{"formula": "LaSeO", "sg": "Cmce", "xc": "GGA-PBEsol", "formation energy [eV/atom]": -2.63}
{"formula": "HfZrTaCu", "sg": "I4/mmm", "xc": "HSE", "formation energy [eV/atom]": 0.07}